When Sr2Ag (Pnnm) (at 2 GPa) is calculated with LDA, the computed band gap is 0.0 eV. When TaRb₂SI₅ (I4mm) is calculated with PET-OMAD-S (machine-learned potential) (remark: without LO-TO splitting), the highest zone-center phonon frequency is 469 cm⁻¹. When BiInRb₂IBr₅ (P1) (on the lattice of K2InBiIBr5) is calculated with DD-r2SCANH+SOC, the computed smallest direct gap is 0.753 eV. When Al₃RhRu₂ (P4/mmm) is calculated with r2SCAN, the formation energy is -0.9 eV per atom. When HgP2 (P63/mmc) (at 8 GPa) is calculated with rVV10, the volume is 20 Å³ per atom. When GaAl4N5 (Immm) is calculated with r2SCAN, the lattice constant a is 2.881 Å, the lattice constant b is 4.075 Å, the lattice constant c is 14.42 Å, the density is 4.861 g/cm³, the mean distance to the nearest neighbour is 2.020 Å and the shortest distance from Ga to its first shell of neighbours is 2.037 Å. When SnTiO₄ (Cmmm) is calculated with PBEsol, the computed band gap is 1.7 eV. We ran PBEsol on VPSe (Immm) and found that its formation energy is -0.7 eV per atom.